Simulation summary

[HSE] zinc-blende BP in F-43m: Γ-point TO mode frequency = 843 1/cm; vs observed: zone-centre TO phonon 799 cm⁻¹ (zincblende, 298 K, Raman scattering)
[r2SCAN0] Al2MgO4 spinel (remark: the highest polar mode's): Γ-point TO mode frequency = 695 1/cm